compound; space group; case; functional; distance from the Fe atom to its nearest neighbour, As (charge 0) [Å]; displacement of the Fe atom from the lattice site (charge 0) [Å]; distance from the Fe atom to its nearest neighbour, As (charge -1) [Å]; displacement of the Fe atom from the lattice site (charge -1) [Å]
Ga7AlAs8; F-43m; Fe-for-Ga substitution, an ordered alloy, on the 24g site with 4 As neighbours at a mean 2.46 Å; DD-RSH-CAM; 2.47; 0.02; 2.49; 0.03